With PBEsol, we obtain for GaN (wurtzite), Zn content 33.3% and Nb content 16.7% of cation sites (fully relaxed, single Ga24Zn16Nb8N48 SQS) (remark: not checked against measurements) a static dielectric constant perpendicular to c at fixed strain of 13.18 and an εzz (static, z ∥ c) at constant strain of 16.69.

Calculations on Se-doped wurtzite ZnO (2.08% anion substitution) (unstrained Zn48O47Se supercell) with HSE06 (remark: not checked against measurements) yield a static dielectric constant perpendicular to c at fixed strain of 8.30 and an εzz (static, z ∥ c) at constant strain of 9.28.

Calculations on vacancy-compensated Li-doped wurtzite Zn0.67Mg0.33O (Li on 8.33% of cation sites, vacancies on 4.17% of O sites) (fully relaxed, single Zn28Mg16Li4O46 SQS) with PBEsol (remark: not checked against measurements) yield a static dielectric constant perpendicular to c at fixed strain of 7.69 and an εzz (static, z ∥ c) at constant strain of 8.77.

Calculations on wurtzite AlN with Y on 33.3% of the cation sites ((0001) film at -2% biaxial strain, one quasi-random Al32Y16N48 cell) with LDA (remark: not checked against measurements) yield a static dielectric constant perpendicular to c at fixed strain of 10.73 and an εzz (static, z ∥ c) at constant strain of 13.00.